First-principles data

At the ωB97M-V/SMD//B3LYP-D4 level, the Sn-O bond-breaking step in wet etching of a tin-oxo resist by aqueous HCl (cluster model Sn(CH3)2(OH)-OSn(OH)2CH3) (3 extra explicit H2O, [preassociated etchant] = 1 M, via initial coordination of the entering group to the metal) (remark: this method missed its lab check; no saddle was found, so a constrained structure stands in for it; includes the metal's uptake of water; the metal may hold too few waters; forms with a further bridge, which can be much lower, were left out) shows a Gibbs free energy of TS2 (Sn–O bond cleavage) relative to the separated reactants at 25 °C of -35.1 kJ mol⁻¹.
At the r2SCAN meta-GGA level, a Si vacancy containing 3 H atoms close to the interface between HfO2 and the underlying Si(001) (at a depth of 3.1 Å in Si, measured from interface 1 between its upper (001) face and HfO2) (remark: one site in one model; includes a wider rearrangement of the stack; its rebonding leaves an atom further out short of a bond; not checked against measurements) shows a binding energy (positive if bound) relative to 3 separate atoms of interstitial H 7.9 Å into the Si (Fermi level at the VBM of Si) of 4.10 eV and a binding energy (positive if bound) relative to 3 separate atoms of interstitial H 7.9 Å into the Si (Fermi level at mid-gap of Si) of 5.91 eV.